First-principles data

* 4-atom Ti cluster on bare β-Mo₂N(001), without surface reaction: r²SCAN+rVV10 (remark: this method missed its lab check; rests on an intact structure that is metastable against reacting with the surface; the slab's magnetism may be an artefact) energy of the heaped or upright form less the flat-lying form 2.52 eV
* quartz (silica) in P3₂21, P-for-O substitution, charge +1, spin 1, about C1 symmetry, nucleus: P with 2 Si at 2.21 to 2.23 Å, part of the defect and with the most spin: r²SCAN on HSE06 geometries (remark: the ground state is unsure; the isotropic part lacks core polarization) isotropic ³¹P hyperfine coupling a 580 MHz, axial ³¹P hyperfine coupling b (A∥ = a + 2b) -143 MHz
* sinoite (disilicon dinitride oxide), silicon–oxygen divacancy, charge 0, spin 1, about C1 symmetry, nucleus: O with 2 Si at 1.61 to 1.64 Å, 5.21 Å from the atom with the most spin: DD-PBE0 on HSE06 geometries (remark: the ground state is unsure) isotropic ¹⁷O hyperfine coupling a -2.31 MHz, axial ¹⁷O hyperfine coupling b (A∥ = a + 2b) -1.14 MHz, quadrupole coupling eQVzz/h of ¹⁷O -5.39 MHz, net spin on the atom (in its Voronoi cell) 0.011 electrons
* monoclinic zirconia, F interstitial, energetically preferred configuration in each charge state: HSE06 hybrid DFT (remark: it may have changed its form; not checked against measurements) change in formation energy at +2% biaxial strain in the (001) plane (charge -1, Fermi level at the valence band top) -76 meV
* monoclinic (P21/c) HfO2 with Al on 6.25% of the cation sites, Ce on 3.12% of the cation sites and compensating vacancies on 1.56% of the O sites, stress-free, one quasi-random Hf29Al2CeO63 cell: HSE06 hybrid DFT (remark: not checked against measurements) mean optical permittivity 4.24
* tungsten (W) in Im3̄m, pure shear stress on the (110) plane in the [11̄1] direction: r2SCAN meta-GGA strain normal to the plane (at 21% shear strain) 3.6 %
* diamond cubic silicon, defect pair of a Ni interstitial and a substitutional S dopant, μ_tot(q = 0) = 0 μB, μ_tot(q = -1) = 1 μB, q = 0 in a metastable atomic configuration: r2SCAN meta-GGA (remark: it has rearranged away from the named sites; such values missed their lab check) relaxation energy (charge 0, from the geometry of charge -1) 0.08 eV, Huang Rhys factor (charge 0, from the geometry of charge -1) 3.8, effective phonon energy (charge 0, along the 0/-1 configuration coordinate) 21 meV, relaxation energy (charge -1, from the geometry of charge 0) 0.08 eV, Huang Rhys factor (charge -1, from the geometry of charge 0) 4.0, effective phonon energy (charge -1, along the 0/-1 configuration coordinate) 21 meV
* near-interfacial V_O in an amorphous HfO₂/In₃GaZn₂O₈ bilayer, both layers amorphous, 2.0 Å into the amorphous HfO2 from interface 1, total charge +2, reaction: H in the O vacancy + H on a nearby anion → the vacancy + H2: HSE06 hybrid DFT (remark: one path at one site in one model; not checked against measurements) forward barrier 0.51 eV, reverse barrier 0.26 eV, reaction energy (final less initial state) 0.26 eV
* hydrogenated amorphous silicon carbonitride (SiCN:H) with 39% H (modelled as Si36N22C28H54), reaction Si-N + HCl → Si-Cl + H-N of one molecule with one Si-N bond, mean over 3 typical bonds: PBE0-D3(BJ) on r²SCAN+rVV10 geometries (remark: barely checked against measurements; the glass is a bond-switching model; probably about 0.2 eV too low, to judge by coupled cluster on molecules; many such bonds gave no path; at some sites a higher saddle may lie on the way; at some sites the molecule is no longer intact at the start) activation barrier (from the molecule's lowest state beside the bond) 1.05 eV
* GaN(0001) with H₂O on one quarter of the topmost Ga atoms and OH on all the others, band of the O-H stretch of hydrogen-bonded OH2 bonded to Ga (the 4th highest in wavenumber of 5 such; 2 modes per cell), simulation cell of 1.0 nm²: r²SCAN+rVV10 (remark: the slab has an unscreened polarization field) harmonic wavenumber (intensity-weighted mean) 2795 cm-1, harmonic wavenumber with D in place of H 2043 cm-1
* m-Hf₀.₅Zr₀.₅O₂ (100) slab in vacuum (P21/c, 6 cation layers), Hf and Zr on alternating planes, each surface covered with 1 HF per 27 Å² cell: r²SCAN on r²SCAN+rVV10 geometries (remark: not checked against measurements) surface energy (mean of both faces, relative to the crystal and free HF at 0 K) 0.46 J/m2, energy relative to the bulk monoclinic (P21/c) phase and free HF at 0 K 132.4 meV per cation, energy change from the bare film (per HF taken up, negative if favorable) -2.349 eV
* clean Ge(001)-2×1, strained by +1.5% in its plane, reaction Ge2H6(g) → GeH3* + GeH3* (dissociative adsorption; the two halves go to the two atoms of one dimer) at whichever two nearby dimer atoms give the lowest path (bare Ge and bare Ge), 2.64 nm² cell: HSE06-D3(BJ)//r²SCAN+rVV10 (remark: r2SCAN+rVV10 missed its lab check on barriers; a lower path may exist) activation barrier (from the adsorbed state) 0.66 eV, transition-state energy (relative to the separated reactants) -0.13 eV, reverse barrier 2.01 eV, overall barrier (largest rise from any state to a later one) 0.66 eV
* gas-phase reaction InMe2(OiPr) + NH3 → InMe2(NH2) + iPrOH: transition-state theory on r²SCAN-D4//PBE0-D3(BJ) (remark: not checked against measurements; the saddle lies below the separated products; the reactants first form a complex; the barrier from the reactants' complex may be much higher) log10 of the rate per molecule in s⁻¹ under 100 Pa of the co-reactant (200 °C) 5.0, log10 of the rate per molecule in s⁻¹ under 100 Pa of the co-reactant (300 °C) 5.3, log10 of the rate per molecule in s⁻¹ under 100 Pa of the co-reactant (400 °C) 4.8
* aqueous HCl + Ti(OH)₂(OOH)(NHTi(OH)₃) reaction that gives TiCl(OH)₂(OOH) + Ti(OH)₃(NH₂), non-ionized species at 1 mol·L⁻¹ in pure water, solvent not modeled explicitly: LC-ωPBE-D3(BJ)/SMD//B3LYP-D4 (remark: checked against only a few measurements) Gibbs energy of reaction at 25 °C -78.3 kJ/mol
* NH3 adsorbed on Ru(0001) precovered with 1.9 chd per nm², 1.59 nm² cell, chd: 1,3-cyclohexadiene: rev-vdW-DF2 net Bader charge on the adsorbate 0.10 e, work function change on adsorption -0.17 eV, highest harmonic wavenumber of the adsorbate 3420 cm-1
* a-InGaZnO₄ (cooling rate 270 K/ps), O atom (bonded to 1 In, 1 Ga and 1 Zn at 1.80 to 2.05 Å), quenched, defect-free, sample ID 8: r²SCAN with semicore states (remark: such values missed their lab check; a learned potential made the glass) quadrupole coupling C_Q of ¹⁷O 4.34 MHz
* antiparallel bilayer of boron phosphide on MoS2 in AbA Ba stacking, site letters run upward, cations lowercase and anions uppercase, layers constrained to equal in-plane lattice constants: rev-vdW-DF2 (remark: not checked against measurements) valence band maximum relative to the vacuum above -5.292 eV, conduction band minimum relative to the vacuum above -4.369 eV
* amorphous In-Ga-Zn oxide (In:Ga:Zn = 5:1:6), Zn atom (bonded to 4 O at 1.93 to 2.09 Å), defect-free, quenched sample 1: r2SCAN meta-GGA (remark: such values missed their lab check; a learned potential made the glass) quadrupole coupling C_Q of ⁶⁷Zn 10.5 MHz, field-gradient asymmetry η 0.45
* [Cr(C₆H₄O₂)(H₂O)₄]+ (solvent: water), octahedral, quartet, ligand bound by 2 phenolic O; ligand, in any protonation state: catecholate: ωB97M-V/SMD//B3LYP-D4 with 12 explicit outer waters total intrinsic atomic orbital charge on the outer waters 0.39 e
* MgO in Fm-3m, Ti on Mg's site, charge +2, no free-carrier scattering, 1e20 defects/cm³, 300 K, relaxation-time approximation: HSE06 (partly with r²SCAN force constants) + T-matrix and Boltzmann transport (remark: the same calculation in r2SCAN missed its lab check on dopants that give free carriers; the defect's scattering is probably a little low) phonon frequency (below which 50% of the heat is carried) 5.5 THz, phonon mean free path (below which 50% of the heat is carried) 39 nm
* reaction MoO2F2(g) + 3/2 Si2H6(g) → Mo(s) + SiF2(g) + 2 SiO(g) + 9/2 H2(g): ωB97M(2) with measured sublimation enthalpies (remark: the same calculation in ωB97M-V missed its lab check) reaction enthalpy at 298 K 0.73 eV
* t-phase (P42/nmc) Hf₀.₅Zr₀.₅O₂ with Y and Gd dopants on 3.12% and 3.12% of the cation sites and compensating vacancies on 1.56% of the O sublattice, zero external stress, random alloy modelled by one Hf₁₅Zr₁₅YGdO₆₃ SQS: DFT (PBEsol) (remark: not checked against measurements) mean optical permittivity 5.32
* TaAs in I41md, free-standing 0.8 nm diameter [100] nanowire, 10 atoms per repeat, as Ta5As5: r2SCAN meta-GGA mean change in bond length on relaxing from the ideal cut 0.9 %, largest distance between nuclei across the wire 7.8 Å
* hydroxylated α-Al2O3(0001), with 15.3 bridging OH per nm², C atom (bonded to 3 H and Al) of intact adsorbed AlMe, coverage 0.73 per nm²: r²SCAN+rVV10 (remark: at best metastable, as a reacted form is lower; a bond of the surface opens) shortest bond length C-H 1.09 Å, longest bond length C-H 1.10 Å, bond length C-Al 2.03 Å, height above the adsorbate-free surface's top heavy atom 2.7 Å
* clean C54 TiSi₂(001) surface, surface Ti atom (bonded to 7 Si, and to N of the adsorbate; level with the adsorbate-free surface's top heavy atom) beside intact adsorbed NH2, adsorption density 0.64 nm⁻²: r²SCAN ΔSCF on r²SCAN+rVV10 geometries (remark: its lab check passed, but had no case like this; the thin slab distorts; the surface is metastable, as it has a lower form; its calibration, in a metal, may not carry over) core-level Ti 2p3/2 binding energy (from the Fermi level, calibrated to one measured line) 453.96 eV
* amorphous form of Ga₂O₃, O atom (bonded to 3 Ga; 2.76 Å from the defect) at an O vacancy holding one H (charge +1; as H on metal; the missing O was bonded to 3 Ga; nearest metals Ga at 1.7 Å, Ga at 2.0 Å, Ga at 2.0 Å, Ga at 2.9 Å and Ga at 3.1 Å): LAK on r²SCAN geometries (remark: such values missed their lab check; a learned potential made the glass) quadrupole coupling C_Q of ¹⁷O 3.35 MHz
* trifluoroacetylacetone (enol) adsorbed on TiN(111), with a full layer of NH in the places of the next N, molecular adsorbate, areal density 1.08 nm⁻²: r²SCAN+rVV10 (remark: not checked against measurements; an idealized termination) adsorption energy (negative if bound) -0.71 eV
* lithium niobate (LiNbO₃) in R3c, LiNbO₃-type phase, under pure shear stress on (0001) along [11̄00]: r2SCAN meta-GGA stiffness of the softest long-wavelength acoustic wave (at 14% shear strain) 5.6 GPa
* ScRuP in P6̄2m, r2SCAN-optimized geometry: PBEsol + Boltzmann transport with a constant mean free path (remark: not checked against measurements) transverse orbital magnetoresistance Δρ/ρ (averaged over three axes, with field times mean free path at 100 T nm) 0.48 %, transverse orbital magnetoresistance Δρ/ρ (averaged over three axes, with field times mean free path at 1000 T nm) 29 %, longitudinal orbital magnetoresistance Δρ/ρ (averaged over three axes, with field times mean free path at 100 T nm) 0.30 %, longitudinal orbital magnetoresistance Δρ/ρ (averaged over three axes, with field times mean free path at 1000 T nm) 16 %
* the gas-phase reaction Be(OiPr)2 → BeH(OiPr) + Me2CO: CCSD(T)//PBE0-D3(BJ) (remark: not checked against measurements; the saddle lies below the separated products) activation enthalpy at 298 K (one step) 168.6 kJ/mol
* the reaction AlHF2* → AlHF* + F* on Al/Rh-terminated RhAl(110): RPBE//rev-vdW-DF2 (remark: this method puts whole depositions too far uphill; a bond is so stretched that an adsorbate may be little more than its pieces) reaction energy (each species adsorbed separately) 0.73 eV
* gaseous MoI3, name: molybdenum triiodide: ωB97M-V//ωB97X-D3(BJ) Mo 4d share of the extra electron's orbital in the relaxed anion 58 %, I 5p share of the extra electron's orbital in the relaxed anion 39 %, root-mean-square radius of the extra electron's orbital in the relaxed anion 2.1 Å